Calculated properties

Formula & Functional & Remark & Volume expansion caused by the dopant [Å3] & Residual energy following removal of the dopant impurity [eV] & Magnitude of the volume change remaining once the dopant is removed [Å3] \\
\hline
substitutional Al on Si site 1 of plane 3, with 4 Si nearest neighbors, in sample 14 of an amorphous Ti$_{0.50}$Si$_{0.50}$ contact to Si & DFT (r2SCAN) & the film changed & 6.08 & -0.086 & 4.4 \\